First-principles data

compound & system & theory & remark & log10 of the net rate per site in s⁻¹ at 150 °C, for this reaction in the absence of competing ones & log10 of the net rate per site in s⁻¹ at 250 °C, for this reaction in the absence of competing ones & log10 of the net rate per site in s⁻¹ at 350 °C, for this reaction in the absence of competing ones \\
\hline
OH-terminated amorphous SiO$_{2}$ (4.1 OH nm⁻²) & reaction O-H* + Ru(dmbd)(CO)3 → O-Ru(CO)3(dmbd·H)* (Ru(dmbd)(CO)3 = tricarbonyl(2,3-dimethylbutadiene)ruthenium) at a full inhibitor layer of (dimethylamino)trimethylsilane (bound by SiMe3(NMe2) + H* → SiC3H9* + C2H7N; 2.8 per nm²), 1.45 nm² surface unit cell, gas-phase pressure of 10 Pa & transition-state theory on r²SCAN+rVV10 & not checked against measurements; a higher saddle may lie on the way; one patch of a glass that a learned potential made; the slab has a lower form; with estimated vibrations & -40.5 & -33.4 & -28.7 \\